Computed values

compound, symmetry, system, method, remark, result, observed
AgTlS(010) surface, Pnma, 8.7 Å film, DFT (LDA), doubtful: it includes the strain energy of another functional's geometry, surface formation energy 0.52 J/m², -
ZrTi₂Mn(110) surface, P4/mmm, 6.4 Å film, DFT-HSE06, -, mean density of states in a window of roughly ±0.2 eV centred on EF 0.821 states/eV per atom, -
ScTi₅N₆, C2/m, "neutral nitrogen vacancy (site 1 of 2), 36-atom cell, from the pure elements", PET-MAD-S 1.6 (machine-learned potential), -, E_f 2.99 eV, -
MgZr₂N₃, Pnma, "substitutional cadmium impurity at the magnesium site, 1 in 8", r2SCAN+SOC, -, mean density of states in a window of roughly ±0.4 eV centred on EF 0.164 states/eV per atom, -
Ba₂RhAgN, P4/mmm, "substitutional oxygen impurity at the nitrogen site, 1 in 6", DFT-r2SCAN, -, substitution energy -2.52 eV, -
PrB₄, P4/mbm, -, DFT-PBEsol, -, a 7.113 Å; c 4.037 Å; mass density 5.990 g cm⁻³; average nearest-neighbour interatomic distance 1.900 Å; shortest interatomic distance d_min 1.636 Å, "a = 7.241, c = 4.119 Å (tetragonal MB4 type, single crystal, 298 K), density = 5.739 g/cm³ (X-ray density)"
AlB2-type TiB₂, -, "substitutional lutetium impurity at the titanium site, 1 in 8", revTPSS, -, mean density of states in a window of roughly ±0.4 eV centred on EF 0.136 states/eV per atom, -
MnFe₂Ni₂, R-3m, -, BEEF-vdW, -, theoretical band gap 0.00 eV, -